Computed values

[DFT (LDA)] BiSbTe₃ in No. 31, sheet, 2 layers: conduction band minimum below the vacuum level = 4.21 eV
[DFT-r2SCAN] Ge₄MoSi₄W₃ in No. 71: DOS within ~0.4 eV of E_F = 0.153 states/eV per atom, MoSiGe–WSiGe mixing energy (Cmmm endmembers as reference) = 0.132 meV per atom
[B1WC] Ga7AlSe7S in P3m1: theoretical largest energy gap near the Fermi level = 1.788 eV, theoretical ε(lowest unoccupied) − ε(highest occupied) = 1.788 eV
[PBEsol+DMFT] Mo2V2S3Te5 in P3m1: largest paramagnetic-state d-shell local moment at long times = 0.840 Bohr magnetons, largest unscreened (instantaneous) d-shell local moment = 2.051 Bohr magnetons
[revTPSS] AlGa₃Mg₂O₈ in No. 12, neutral missing Ga atom (v_Ga) (6-fold site), 28-atom cell, from the pure elements (remark: doubtful: it includes the strain energy of another functional's geometry): defect formation enthalpy ΔH_f = 8.93 eV
[optB88-vdW] Ca₃Ga₉Zn₂ in No. 12, Ba on the Ca site (Ba_Ca) (12-fold site), 1 in 6: DOS within ~0.4 eV of E_F = 0.348 states/eV per atom
[r2SCAN+rVV10] Nb₂Pt₃ in No. 12, Ag on the Pt site (Ag_Pt) (next to 8 Nb and 4 Pt), 1 in 21 (remark: doubtful: it includes the strain energy of another functional's geometry): substitution energy E_sub = 1.89 eV
[DFT-r2SCAN] Li2BaGeO4 in I-42m, (100) surface, 5.4 Å film: theoretical minimum direct band gap = 3.377 eV